{"compound": "samarium oxysulfide", "space_group": "P-3m1, No. 164", "method": "HSE", "remark": "doubtful", "computed band gap [eV]": 2.32}
{"compound": "HgSe", "space_group": "P3221", "method": "HSE", "remark": "doubtful: two programs disagree under PBEsol", "computed band gap [eV]": 2.10, "experimental value": "HgSe (F-43m): band gap = 0.0 eV (zero-gap material)"}
{"compound": "ZnNa4AsP", "space_group": "R3m, No. 160", "method": "r²SCAN", "electron effective mass m* [m0]": 0.21}
{"compound": "Y4GaInN6", "space_group": "Cm, No. 8", "method": "MACE-MPA-0 (machine-learned potential)", "formation energy from the elements [eV atom⁻¹]": -1.07}
{"compound": "CuAl2-type CuIn2", "space_group": "I4/mcm, No. 140", "system": "shear strain of +3% between the [001] and [100] directions", "method": "HISS", "computed band gap [eV]": 0.00}
{"compound": "SnAl4", "space_group": "I4/m, No. 87", "method": "MACE-MPA-0 (machine-learned potential)", "Voigt–Reuss–Hill shear modulus [GPa]": 17.06, "VRH Young's modulus [GPa]": 46.89, "elastic stiffness constant C11 [GPa]": 84.47, "elastic stiffness constant C12 [GPa]": 46.55, "elastic stiffness constant C13 [GPa]": 54.66, "elastic stiffness constant C33 [GPa]": 79.77}
{"compound": "CdCu2SiS2Te2", "space_group": "Fmm2, No. 42", "method": "HISS+SOC", "computed band gap [eV]": 1.54}
{"compound": "ScMo5", "space_group": "C2/m", "system": "+1.5% biaxial strain in the (001) plane, other dimensions held", "method": "WC", "density of electronic states g(E) within roughly 0.2 eV on either side of the Fermi level [states/eV per atom]": 0.696, "elastic strain energy [meV atom⁻¹]": 11.41, "half-trace of the in-plane stress tensor (compression negative) [GPa]": 7.318}
{"compound": "GaIn3N2As2", "space_group": "Cm, No. 8", "system": "under biaxial strain of -1% in the (010) plane", "method": "GGA-PBEsol", "computed band gap [eV]": 0.00}
{"compound": "β-MoSi2", "space_group": "P6222", "system": "+3.6% shear strain between [1-100] and [0001]", "method": "GGA-PBEsol", "lowest optical-branch frequency at the BZ center (negative for an imaginary mode) [cm^-1]": 192.8}
{"compound": "ordered Sn0.4Si0.1Ge0.5", "space_group": "Imm2, No. 44", "method": "r²SCAN", "mean atomic volume [Å³ per atom]": 27.2}
{"compound": "Hf2InB2", "space_group": "Cmmm", "method": "HSE", "density of electronic states g(E) within roughly 0.2 eV on either side of the Fermi level [states/eV per atom]": 0.234, "Voigt–Reuss–Hill shear modulus [GPa]": 94.75, "VRH Young's modulus [GPa]": 227.9, "Poisson's ratio (Hill)": 0.202, "polycrystalline P-wave velocity [km s⁻¹]": 4.801, "transverse acoustic velocity v_T in polycrystalline form [km s⁻¹]": 2.933}